| crystal | symmetry | functional | result |
|---|---|---|---|
| barium cerium protactinium antimonide Ba$_{2}$CePaSb$_{4}$ | No. 10 | r2SCAN+rVV10 | per-atom electron population of the occupied Ba(5p) states 6.0; occupied Ba 5p band center relative to the valence band maximum -13.58 eV; per-atom electron population of the occupied Ce(5d) states 1.9; per-atom electron population of the occupied Ce(4f) states 1.2; occupied Ce 4f band center relative to the valence band maximum -0.09 eV; per-atom electron population of the occupied Pa(6d) states 2.9 |
| intermetallic Fe$_{3}$Co$_{5}$ | No. 69 | r²SCAN | per-atom electron population of the occupied Fe(3d) states 6.7; mean energy of the filled iron 3d states measured from the Fermi level -3.13 eV; per-atom electron population of the occupied Co(3d) states 7.7; mean energy of the filled cobalt 3d states measured from the Fermi level -3.20 eV |
| Cs2SrInSb2 | Ibam, No. 72 | r2SCAN+rVV10 | per-atom electron population of the occupied Cs(5p) states 6.0; mean energy of the filled cesium 5p states measured from the Fermi level -10.54 eV; per-atom electron population of the occupied In(5s) states 1.5; mean energy of the filled indium 5s states measured from the Fermi level -4.96 eV; per-atom electron population of the occupied In(5p) states 1.8; per-atom electron population of the occupied Sb(5s) states 1.7 |
| intermetallic Ag$_{2}$Au$_{2}$In | No. 12 | r²SCAN | per-atom electron population of the occupied In(5p) states 2.5; mean energy of the filled indium 5p states measured from the Fermi level -3.80 eV |
| Tb3CoGaS7 | P63 | r²SCAN | per-atom electron population of the occupied Tb(5d) states 1.8; per-atom electron population of the occupied Co(3d) states 7.4; occupied Co 3d band center relative to the valence band maximum -2.48 eV; per-atom electron population of the occupied Ga(4s) states 0.9; occupied Ga 4s band center relative to the valence band maximum -8.03 eV; per-atom electron population of the occupied Ga(4p) states 1.7 |
| Na2MoO4 | Fddd | r²SCAN | per-atom electron population of the occupied Mo(4d) states 3.5; occupied Mo 4d band center relative to the valence band maximum -3.24 eV; per-atom electron population of the occupied O(2p) states 4.9; occupied O 2p band center relative to the valence band maximum -1.49 eV |
| RbAgCeBr6 | P-31c | r2SCAN+rVV10 | per-atom electron population of the occupied Rb(4p) states 6.0; occupied Rb 4p band center relative to the valence band maximum -9.66 eV; per-atom electron population of the occupied Ag(4d) states 9.9; occupied Ag 4d band center relative to the valence band maximum -1.96 eV; per-atom electron population of the occupied Ce(5d) states 2.0; per-atom electron population of the occupied Ce(4f) states 1.0 |
| Heusler YCu$_{2}$In | No. 225 | r²SCAN | per-atom electron population of the occupied In(5p) states 2.7; mean energy of the filled indium 5p states measured from the Fermi level -2.56 eV |
| intermetallic Pt$_{2}$Zn | No. 12 | r²SCAN | per-atom electron population of the occupied Pt(5d) states 9.1; mean energy of the filled platinum 5d states measured from the Fermi level -3.24 eV; per-atom electron population of the occupied Zn(3d) states 10; mean energy of the filled zinc 3d states measured from the Fermi level -7.19 eV |
| yttrium cobalt ruthenium carbide YCoRu$_{2}$C | No. 123 | r²SCAN | per-atom electron population of the occupied C(2p) states 3.3; mean energy of the filled carbon 2p states measured from the Fermi level -5.36 eV |
| lithium lanthanum gold oxide LiLa$_{4}$AuO$_{8}$ | No. 65 | r²SCAN | per-atom electron population of the occupied O(2p) states 4.8; occupied O 2p band center relative to the valence band maximum -1.58 eV |
| YRu2Ga2C | P4/mmm | r²SCAN | per-atom electron population of the occupied Ga(4p) states 2.2; mean energy of the filled gallium 4p states measured from the Fermi level -3.63 eV; per-atom electron population of the occupied C(2p) states 3.1; mean energy of the filled carbon 2p states measured from the Fermi level -5.25 eV |
| strontium magnesium iridium germanide Sr$_{2}$MgIr$_{4}$Ge$_{3}$ | No. 115 | r²SCAN | per-atom electron population of the occupied Ir(5d) states 8.3; mean energy of the filled iridium 5d states measured from the Fermi level -2.70 eV; per-atom electron population of the occupied Ge(4s) states 1.5; mean energy of the filled germanium 4s states measured from the Fermi level -9.43 eV; per-atom electron population of the occupied Ge(4p) states 3.0; mean energy of the filled germanium 4p states measured from the Fermi level -3.95 eV |
| C$_{8}$H$_{6}$CuN$_{8}$ | No. 15 | r2SCAN+rVV10 | per-atom electron population of the occupied H(1s) states 0.4; occupied H 1s band center relative to the valence band maximum -7.14 eV |
| Rb3Li2AgF9 | P-3m1 | r²SCAN | per-atom electron population of the occupied Rb(4p) states 6.0; mean energy of the filled rubidium 4p states measured from the Fermi level -7.42 eV; per-atom electron population of the occupied Ag(4d) states 8.7; mean energy of the filled silver 4d states measured from the Fermi level -5.20 eV; per-atom electron population of the occupied F(2p) states 5.7; mean energy of the filled fluorine 2p states measured from the Fermi level -2.08 eV |
| intermetallic LaMg$_{3}$Rh$_{8}$ | No. 160 | r²SCAN | per-atom electron population of the occupied La(5d) states 2.4; mean energy of the filled lanthanum 5d states measured from the Fermi level -2.53 eV; per-atom electron population of the occupied La(4f) states 0.2; mean energy of the filled lanthanum 4f states measured from the Fermi level -1.73 eV; per-atom electron population of the occupied Rh(4d) states 8.4; mean energy of the filled rhodium 4d states measured from the Fermi level -2.42 eV |
| Ca2LaAg | P4mm | r²SCAN | per-atom electron population of the occupied La(5d) states 2.5; mean energy of the filled lanthanum 5d states measured from the Fermi level -1.08 eV; per-atom electron population of the occupied La(4f) states 0.1; mean energy of the filled lanthanum 4f states measured from the Fermi level -1.02 eV; per-atom electron population of the occupied Ag(4d) states 9.8; mean energy of the filled silver 4d states measured from the Fermi level -5.01 eV |
| nickel indium telluride Ni$_{3}$In$_{2}$Te$_{2}$ | No. 166 | r²SCAN | per-atom electron population of the occupied Ni(3d) states 8.9; mean energy of the filled nickel 3d states measured from the Fermi level -1.82 eV; per-atom electron population of the occupied In(5s) states 1.5; mean energy of the filled indium 5s states measured from the Fermi level -5.32 eV; per-atom electron population of the occupied In(5p) states 2.0; per-atom electron population of the occupied Te(5s) states 1.8 |
| intermetallic CrNiRu | No. 11 | r²SCAN | per-atom electron population of the occupied Cr(3d) states 5.0; mean energy of the filled chromium 3d states measured from the Fermi level -2.24 eV; per-atom electron population of the occupied Ni(3d) states 8.8; mean energy of the filled nickel 3d states measured from the Fermi level -2.14 eV; per-atom electron population of the occupied Ru(4d) states 7.3; mean energy of the filled ruthenium 4d states measured from the Fermi level -3.07 eV |
| barium silver telluride BaAg$_{2}$Te$_{2}$ | No. 62 | r2SCAN+rVV10 | per-atom electron population of the occupied Ag(4d) states 9.9; occupied Ag 4d band center relative to the valence band maximum -4.38 eV; per-atom electron population of the occupied Ba(5p) states 6.0; occupied Ba 5p band center relative to the valence band maximum -13.73 eV; per-atom electron population of the occupied Te(5s) states 1.8; occupied Te 5s band center relative to the valence band maximum -11.14 eV |
| Sc3RuRh2Ga3 | P-62m | r²SCAN | per-atom electron population of the occupied Ga(4s) states 1.2; mean energy of the filled gallium 4s states measured from the Fermi level -6.75 eV; per-atom electron population of the occupied Ga(4p) states 2.2; mean energy of the filled gallium 4p states measured from the Fermi level -2.85 eV |
| NbCuSn | Pnma | r²SCAN | per-atom electron population of the occupied Sn(5p) states 3.0; mean energy of the filled tin 5p states measured from the Fermi level -3.82 eV |
| C18H10N2SSe | Pmn21 | r2SCAN+rVV10 | per-atom electron population of the occupied C(2p) states 2.8; occupied C 2p band center relative to the valence band maximum -5.30 eV; per-atom electron population of the occupied H(1s) states 0.7; occupied H 1s band center relative to the valence band maximum -6.21 eV; per-atom electron population of the occupied N(2p) states 3.5; occupied N 2p band center relative to the valence band maximum -3.87 eV |
| intermetallic FePd$_{6}$Sn | No. 123 | r²SCAN | per-atom electron population of the occupied Fe(3d) states 6.3; mean energy of the filled iron 3d states measured from the Fermi level -4.11 eV; per-atom electron population of the occupied Pd(4d) states 9.3; mean energy of the filled palladium 4d states measured from the Fermi level -2.80 eV; per-atom electron population of the occupied Sn(5s) states 1.4; mean energy of the filled tin 5s states measured from the Fermi level -7.68 eV |
| C$_{12}$H$_{24}$MnN$_{6}$O$_{8}$ | No. 2 | r2SCAN+rVV10 | per-atom electron population of the occupied C(2p) states 2.4; occupied C 2p band center relative to the valence band maximum -6.73 eV; per-atom electron population of the occupied O(2p) states 4.9; occupied O 2p band center relative to the valence band maximum -5.36 eV |
| Sr3In2F12 | P4/mbm | r²SCAN | per-atom electron population of the occupied In(5s) states 0.4; occupied In 5s band center relative to the valence band maximum -4.31 eV; per-atom electron population of the occupied In(5p) states 0.5; occupied In 5p band center relative to the valence band maximum -2.73 eV; per-atom electron population of the occupied F(2p) states 5.7; occupied F 2p band center relative to the valence band maximum -1.47 eV |
| LiHoP$_{4}$O$_{12}$ | No. 15 | r²SCAN | per-atom electron population of the occupied Ho(5d) states 1.1; occupied Ho 5d band center relative to the valence band maximum -3.29 eV; per-atom electron population of the occupied P(3p) states 1.1; occupied P 3p band center relative to the valence band maximum -5.45 eV; per-atom electron population of the occupied O(2p) states 5.0; occupied O 2p band center relative to the valence band maximum -2.59 eV |
| iron gallium germanide FeGaGe | No. 70 | r²SCAN | per-atom electron population of the occupied Ge(4s) states 1.5; mean energy of the filled germanium 4s states measured from the Fermi level -8.50 eV; per-atom electron population of the occupied Ge(4p) states 2.6; mean energy of the filled germanium 4p states measured from the Fermi level -4.21 eV |
| rubidium lanthanum fluoride RbLaF$_{4}$ | No. 123 | r²SCAN | per-atom electron population of the occupied Rb(4p) states 6.0; occupied Rb 4p band center relative to the valence band maximum -6.57 eV; per-atom electron population of the occupied La(5d) states 0.9; occupied La 5d band center relative to the valence band maximum -1.77 eV; per-atom electron population of the occupied La(4f) states 0.2; occupied La 4f band center relative to the valence band maximum -0.91 eV |
| intermetallic Y$_{2}$Cu$_{2}$Sn | No. 127 | r²SCAN | per-atom electron population of the occupied Y(4d) states 2.2; mean energy of the filled yttrium 4d states measured from the Fermi level -2.18 eV; per-atom electron population of the occupied Cu(3d) states 9.7; mean energy of the filled copper 3d states measured from the Fermi level -3.39 eV; per-atom electron population of the occupied Sn(5s) states 1.4; mean energy of the filled tin 5s states measured from the Fermi level -7.71 eV |
| Pb$_{2}$SiS$_{4}$ | No. 14 | r²SCAN | per-atom electron population of the occupied Pb(6s) states 1.9; occupied Pb 6s band center relative to the valence band maximum -6.68 eV; per-atom electron population of the occupied Pb(6p) states 1.4; per-atom electron population of the occupied Si(3p) states 2.2; per-atom electron population of the occupied S(3p) states 4.7; occupied S 3p band center relative to the valence band maximum -2.02 eV |
| intermetallic BaPt$_{2}$Al$_{2}$ | No. 14 | r²SCAN | per-atom electron population of the occupied Ba(5p) states 6.0; mean energy of the filled barium 5p states measured from the Fermi level -13.72 eV; per-atom electron population of the occupied Pt(5d) states 9.1; mean energy of the filled platinum 5d states measured from the Fermi level -3.71 eV; per-atom electron population of the occupied Al(3p) states 2.3; mean energy of the filled aluminum 3p states measured from the Fermi level -3.09 eV |